First-principles data

[HSE] MnP-type molybdenum monoarsenide [Pnma]: incompressibility = 198 GPa
[r²SCAN] BaSrNH [Cm] (remark: doubtful: it includes the strain energy of another functional's geometry): energy of mixing ΔE_mix (reference states: Ba2NH and Sr2NH, both in space group P-3m1) = 5.205 meV/atom
[HSE] La-Ni-Au compound LaNiAu2 [Cmcm], (001) surface, 3.7-Å-thick slab (remark: doubtful: it includes the strain energy of another functional's geometry): E_surf = 1.23 J m⁻²
[AM05] Zr-Rh-Sn compound Zr6RhSn [Pm-3], rhodium-site platinum, 1 of 4 replaced (remark: doubtful: it includes the strain energy of another functional's geometry): energy of substitution = -1.10 eV
[HSE06+D3] silver tetrachloroaurate [C2/c], nanosheet, 1L nanosheet: theoretical E_gap = 2.41 eV
[SOGGA] La2LuScO6 (lanthanum lutetium scandium oxide) [P3m1], (11-20) surface, 5.6-Å-thick slab (remark: doubtful: it includes the strain energy of another functional's geometry): E_surf = 1.15 J m⁻²
[TM] Ba-La-Au compound BaLaAu4, (11-20)-cut slab, roughly 7 angstroms thick, using the ordered phase's crystallographic axes: E_vac − EF = 3.40 eV
[r²SCAN+SOC] SScSe(100) surface [P-1], 11.2-Å-thick slab (remark: doubtful: the k-mesh, or the interpolation on it, may be too coarse): IP = 4.80 eV
[r²SCAN+rVV10] vanadium diselenide [R3m]: net magnetic moment μ = 0.33 Bohr magnetons per atom
[r²SCAN+D3(BJ)] TaWMo2Se8 (tantalum tungsten molybdenum selenide) [Imm2], molybdenum-site scandium, 1 of 4 replaced: energy of substitution = -0.26 eV
[OFR2] L21 AlFe2Mn, aluminum-site platinum, 12.5% Pt doping (remark: not the ground state): density of states within about 0.4 eV of the Fermi energy = 0.907 states/eV per atom, near-EF spin polarization = 57.10 %, M_tot per cell = 19.05 Bohr magnetons, largest local magnetic moment (spin contribution) = 2.255 Bohr magnetons
[HSE] As2Rb2SSe3 [P1], neutral interstitial sulfur, simulation box of 32 atoms: largest displacement of a host atom = 1.250 Å
[PBEsol+U] calcium hexafluorotitanate [R-3], titanium-site indium, 1 of 4 replaced (remark: doubtful): M_tot per cell = 0.996 Bohr magnetons
[HSEsol] copper iron tin sulfide [P-42m]: largest local magnetic moment (spin contribution) = 3.429 Bohr magnetons
[LDA] CrN2 [P-6m2], neutral Cr vacancy, 36-atom cell: theoretical E_LUMO − E_HOMO = 0.000 eV
[r²SCAN] MnPt3O8 (manganese platinum oxide) [R-3m] (remark: not the ground state): largest local magnetic moment (spin contribution) = 2.981 Bohr magnetons
[HISS] Y-Rh-Au compound Y3Rh2Au3, (10-10)-cut slab, around 12 Å in thickness, indices relative to the ordered structure's axes, outermost Rh exchanged for Pd: theoretical E_gap = 0.00 eV
[r²SCAN] Sc-Hf-Zr compound ScHfZr2 [P4/mmm], neutral zirconium-on-hafnium antisite defect, simulation box of 32 atoms: density of states within about 0.4 eV of the Fermi energy = 1.357 states/eV per atom
[MEAM (force field)] Pd-Ni compound Pd5Ni [R32], (10-10) surface, 5.4-Å-thick slab: E_surf = 1.65 J m⁻²
[HISS] Sr2YRh4Sb3 (strontium yttrium rhodium antimonide) [P-4m2], neutral rhodium vacancy (site 3 of 3), simulation box of 30 atoms: density of states within about 0.4 eV of the Fermi energy = 0.461 states/eV per atom
[HSE] Ti-Sn compound Ti2Sn [P6_3/mmc], tin-site lithium, 1 of 12 replaced (remark: doubtful): energy of substitution = 2.25 eV
[r²SCAN+rVV10] PdNiF6 (palladium nickel fluoride) [R-3], (10-10) surface, 4.3-Å-thick slab (remark: doubtful: it includes the strain energy of another functional's geometry): E_surf = 0.91 J m⁻²
[r²SCAN+rVV10] Rh-Pd compound Rh8Pd [I4/mmm] (remark: doubtful: it includes the strain energy of another functional's geometry): heat of formation = 0.03 eV per atom
[r²SCAN] C40 vanadium disilicide(11-20) surface, 7.6-Å-thick slab: E_surf = 2.31 J m⁻²
[mBEEF] YSc2InN4 (yttrium scandium indium nitride) [Imma] (remark: doubtful: it includes the strain energy of another functional's geometry): heat of formation = -1.44 eV per atom
[MS1] copper(III) fluoride, fluorine-site bromine in a sheet, 1 of 24 replaced: theoretical largest energy gap near the Fermi level = 1.098 eV, theoretical E_LUMO − E_HOMO = 1.098 eV
[GGA-PBEsol] Cr3B2 (chromium boride) [P4/mbm], neutral chromium-on-boron antisite defect, 30-atom simulation cell, B-rich chemical potentials: defect formation enthalpy ΔHf = 4.96 eV
[r²SCAN] zinc metatitanate(110) surface [P-1], 11.7-Å-thick slab: CBM depth below vacuum = 2.89 eV
[PET-OMAD-S (machine-learned potential)] V-Mo compound V2Mo13 [P-1], (100) surface, 10.2-Å-thick slab: E_surf = 3.33 J m⁻²
[GGA-PBEsol] Ta4CoSi (tantalum cobalt silicide) [P4/mcc]: heat of formation = -0.44 eV per atom
[r²SCAN] MgTi2C [P63/mmc]: mean atomic volume = 15.5 Å3/atom
[r²SCAN] ScZrP2 [P4/mmm]: mean atomic volume = 18.6 Å3/atom